Simulation summary

* glassy In2O3, In atom (bonded to 6 O; 3.12 Å from the defect) at an O vacancy holding one H (charge +1; as H on metal; the missing O was bonded to 3 In; nearest metals In at 2.1 Å, In at 2.2 Å, In at 2.3 Å, In at 3.1 Å and In at 3.2 Å): DFT (r2SCAN) (remark: such values missed their lab check, which had only other elements; a learned potential made the glass) C_Q (e²qQ/h) of ¹¹⁵In -121 MHz, η (EFG) 0.51
* cristobalite-like GeSe2 (I-42d), Be on Ge's site: r²SCAN+rVV10 unpaired electron count at charge 0 0.0, unpaired electron count at charge -1 1, unpaired electron count at charge -2 0.0
* VN (Fm-3m), in shear on (111) along [11-2], other stresses relaxed: RPBE (remark: in r2SCAN the structure is unstable, or nearly so, even before it's strained) shear component of the Cauchy stress at an imposed shear strain of 21% 24.9 GPa, shear component of the Cauchy stress at an imposed shear strain of 24.5% 28.8 GPa, shear component of the Cauchy stress at an imposed shear strain of 28% 32.3 GPa, shear component of the Cauchy stress at an imposed shear strain of 31.5% 35.2 GPa, shear component of the Cauchy stress at an imposed shear strain of 35% 37.6 GPa, shear component of the Cauchy stress at an imposed shear strain of 38.5% 39.5 GPa
* amorphous SiO2 with Si-CH3 at a density of 4.1 nm⁻², one impact of a neutral 25 eV Kr atom, incident along the normal, on a line that passes 0.98 Å from H 1.2 Å above the top and 1.54 Å from H 1.4 Å above the top, slab at 0 K: r²SCAN molecular dynamics (remark: not checked against measurements; the total energy wasn't well conserved; the error in the total energy is over a tenth of the energy lost; one trajectory, not a mean; a learned potential made the glass) final translational energy E_f of scattered Kr 2.06 eV, retained energy fraction of reflected Kr 8.2 %
* amorphous InGaZnO4 with 6.9 OH per nm², reaction O-H* + SiMe3(NHSiMe3) → O-SiMe3* + SiMe3(NH2) (first ligand exchange), 1.16 nm² cell: r²SCAN+rVV10 (remark: one patch of a glass that a learned potential made) saddle-point distance R(H···N) of the bond formed in the reaction 1.03 angstrom, saddle-point distance R(Si···O) of the bond formed in the reaction 2.24 angstrom, TS bond length of the scissile O-H bond 1.91 angstrom, TS bond length of the scissile Si-N bond 1.90 angstrom
* Co(0001) (clean surface), O atom (in C11H10Co2O5; bonded to C; O-C 1.14 Å) of the adsorbed product of the step CCTBA → CO* + C11H10Co2O5* (CCTBA dissociates at its Co-C bond), coverage 1.19 per nm²: RPBE ΔSCF on r²SCAN+rVV10 geometries (remark: not checked against measurements; the product may have lower forms; a charge-transfer final state, so the main line may lie higher) ΔE_B(O 1s) + Φ(adsorbate-free surface), relative to gaseous Co2(CO)6(HC≡CtBu), O bonded to C -1.97 eV
* MoH2Cp2 adsorbed on Si-terminated tetragonal MoSi2(112) precovered with 4.8 CH3 per nm², 1.65 nm² cell: optB88-vdW//rev-vdW-DF2 (remark: a rough estimate, and no saddle) energy required to push the molecule through the adsorbed layer, relative to the gas 0.10 eV
* NbAl3 (I4/mmm), vacancy-mediated migration of vanadium, on Al's site, paired with a vacancy of Al: DFT (r2SCAN) (remark: not checked against measurements) vacancy–solute binding energy, positive for attraction 0.29 eV
* amorphous HfO2 with 6.7 F atoms/nm², surface F atom (bonded to Hf; accepting an H bond from O; 1.7 Å below the adsorbate-free surface's top heavy atom) beside intact adsorbed H2O2, coverage 0.84 per nm²: PBEsol ΔSCF on r²SCAN+rVV10 geometries (remark: its lab check passed, but had no case like this; one small patch, and a learned potential made the glass; the surface is metastable, as it has a lower form; a bond of the surface opens) E_B(F 1s) (adsorbate-free surface E_vac = 0, calibrated to one experimental line) 690.95 eV
* the reactant complex of the gas-phase ligand exchange Ta(CH3)3Cl2 + GeH4 → TaH(CH3)2Cl2 + GeH3CH3, singlet: ωB97X-D3(BJ) r(Ge–C) for the bond made in the reaction 3.97 angstrom, Mayer bond order for the germanium–carbon bond established in the course of the reaction 0.00
* La_i in amorphous Ti35Al15N50, relaxed from the largest voids, mean over sites: DFT (r2SCAN) (remark: not checked against measurements; a learned potential made the glass; an estimate, as the glass settled further at some sites) E_sol vs. bulk La -0.28 eV
* Br loss from adsorbed CH3Br to give CH3* and Br* on β-Mo2N(001) with Mo/N termination: harmonic transition-state theory on rev-vdW-DF2 (remark: this method missed its lab check on barriers; a structure isn't fully relaxed) log10 of the rate constant of the forward reaction in s⁻¹ at 200 °C 10.7, log10 of the rate constant of the forward reaction in s⁻¹ at 300 °C 11.2, log10 of the rate constant of the forward reaction in s⁻¹ at 400 °C 11.5, log10 of the reverse reaction rate per site in s⁻¹ at unit coverages and 300 °C -6.3, log10 of the probability of reaction per surface impingement from the gas at 300 °C 0.0
* the gas-phase protolysis Hf(CH3O)3(NH2) + NH3 → Hf(CH3O)2(NH2)2 + CH3OH: ωB97X-D3(BJ) internuclear separation of the reacting Hf–O bond in the first reactant 1.94 angstrom, MBO of the reacting Hf–O bond in reactant 1 0.99, Hirshfeld charge of Hf in the first reactant 0.85 e, length of the reacting H–N bond in the second reactant 1.01 angstrom, H–N Mayer bond order in the second reactant (reacting bond) 1.00
* a-InZnO (In:Zn = 1:2), O atom (bonded to 1 In and 3 Zn; 2.93 Å from the defect) at an O vacancy holding one H (charge +1; as H on metal; the missing O was bonded to 2 In and 1 Zn; nearest metals Zn at 1.8 Å, In at 2.0 Å, In at 2.3 Å, In at 3.2 Å and Zn at 3.5 Å): LAK on r²SCAN geometries (remark: such values missed their lab check; a learned potential made the glass; the sign means little, as η is near 1) nuclear quadrupole coupling constant C_Q of ¹⁷O -2.17 MHz
* Co(CO)3(NO)* → Co(CO)3* + NO* on the Al/Co-terminated CoAl(110) surface with 14.3 preadsorbed Al atoms/nm², 0.91 nm² cell: RPBE//rev-vdW-DF2 (remark: the surface itself rearranges; the layer rearranges into a lower form than its reference; an adsorbed state may be short-lived; only an estimate, as no saddle converged) transition-state energy relative to the adsorbed reactant 0.43 eV
* β-Ga2O3 (C2/m), pair made of Be replacing Ga and the H interstitial (Be_Ga–H_i), charge +1, spin 1/2, on the Ga site with 4 O at a mean 1.84 Å, about C1 symmetry, nucleus: Ga with 4 O at 1.81 to 1.93 Å, 1.93 Å from the atom with the most spin: hybrid DFT (HSE06) (remark: the isotropic part lacks core polarization) isotropic hf interaction constant a of ⁶⁹Ga -66.4 MHz, ⁶⁹Ga anisotropic hyperfine parameter b (A∥ = a + 2b) -1.17 MHz
* Mo(N(CH3)2)4* → Mo(N(CH3)2)3* + N(CH3)2* on H-precovered Mo(321) (10.8 H nm⁻²), 1.67 nm² cell: optB88-vdW//rev-vdW-DF2 (remark: the same calculation in rev-vdW-DF2 missed its lab check on clean surfaces' barriers) transition-state energy relative to the adsorbed reactant 0.28 eV, apparent activation energy relative to the gas-phase reactant -2.52 eV
* W(110)/a-HfO2/W(110) stack with 6.2 extra O atoms per nm², O atom (bonded to 4 Hf at 2.08 to 2.50 Å; 2.6 Å from the defect's centre; 3.7 Å into the amorphous HfO2 from the electrode's outer plane) at interstitial O (1.4 Å outside the electrode's outer plane) in a stack: PBEsol ΔSCF on r²SCAN geometries (remark: atoms' shifts narrowly missed their lab check; one small model of the interface; the stack has a lower, rebuilt form) ΔE_B(O 1s) relative to the same atom in the defect-free system 0.03 eV, initial-state part of the defect-induced O 1s BE shift (same atom, with vs. without the defect) -0.07 eV, final-state contribution to the O 1s core-level shift relative to the same atom without the defect 0.10 eV
* LaF3(0001) slab, ligand transfer F* + NbCl5 → Cl* + NbFCl4, which hands Cl to a top La atom (originally bonded to 9 F), 1.33 nm² cell: HSE06-D3(BJ)//r²SCAN+rVV10 (remark: r2SCAN+rVV10 missed its lab check on barriers; a higher saddle may lie on the way; a lower path may exist; a more strongly bound state lies off this path) overall activation energy with desorption included, taken as the largest climb from any state to a later one 1.46 eV
* NiAl (Pm-3m), randomly distributed substitutional In on Al sites, 25.0 per 100 lattice sites, or 50% of the Al sites, atoms at rest, averaged over directions: PBEsol + Kubo-Greenwood (remark: over 15% unsure, as the sampled cells differ; the extrapolation to zero broadening is over 20% unsure) electrical resistivity in the T → 0 limit 7.3 μΩ-cm, residual resistivity per unit defect concentration 0.29 μΩ cm per % of sites
* diamond-cubic Ge (Fd-3m), pair made of a Bi substitutional and a single vacancy (Bi_Ge–V_Ge), at the measured lattice, charge 0, spin 1/2, about Cs symmetry, nucleus: Ge with 4 Ge at 2.45 to 2.46 Å, 4.18 Å from the atom with the most spin, mean of 2 alike: DD-PBE0 on HSE06 geometries (remark: probably depends on the cell's size; sensitive to the k-mesh) local spin population from Voronoi analysis 0.027 electrons
* reaction Ru(acac)3* → Ru(CH3C(O)CC(CH3)O)(acac)2* + H* on Al-terminated RuAl(100) precovered with 2.5 CH3 per nm², 1.61 nm² cell, acac: acetylacetonate: r²SCAN+rVV10//rev-vdW-DF2 (remark: the same calculation in rev-vdW-DF2 missed its lab check on clean surfaces' barriers) transition-state energy relative to the adsorbed reactant 2.21 eV, transition-state destabilisation relative to the clean surface, both energies referenced to the gas (positive = less stable) -0.30 eV
* Be-doped AlAs (F-43m, 6.25% of Al sites substituted, 1.4×10²¹ cm⁻³), periodic array of neutral dopants, at the undoped r2SCAN lattice, no spin-orbit coupling: LAK on r²SCAN geometries (remark: not checked against measurements) scattering potential of the dopant for valence band holes (product of cell volume and r.m.s. matrix element, wave vector change 0.78 Å⁻¹, 0.18 eV from the band edge) 38 eV Å³
* a-InGaO (In:Ga = 1:5), O atom (neighbours Ga at 1.85 Å (which has 4 O), Ga at 1.87 Å (4 O), In at 2.19 Å (6 O)), defect-free, quenched sample 5, 1 eV broadening, energy scale calibrated to ZnO's measured peak: r²SCAN with a full core hole (remark: not checked against measurements; a learned potential made the glass) O K-edge XAS peak cross-section (1st of 3 peaks) 1.18 Mb, σ_peak (O K-edge, 2nd of 3 peaks) 1.01 Mb, σ_abs at the 3rd of 3 O K-edge peaks 0.31 Mb